Computed values

Calculations on Ni(PF3)4* → Ni(PF3)3* + PF3* on the (111) face of NiSi, Ni/Si-terminated, with 2.6 H nm⁻² preadsorbed (supercell area of 1.54 nm²) with RPBE//rev-vdW-DF2 (remark: the clean surface was searched harder than the layer) yield a difference in gas-referenced transition-state energy between the covered and clean surfaces (covered − clean) of -0.18 eV.
Calculations on a Zn atom (bonded to 4 O at 1.90 to 2.02 Å) (the higher in coupling of 2 such) in amorphous multicomponent oxide with In, Ga and Zn cations in a mole ratio of 2:1:3 (defect-free, melt-quenched sample 3) with r2SCAN with semicore states (remark: such values missed their lab check; a learned potential made the glass) yield a C_Q(⁶⁷Zn) of 14.0 MHz.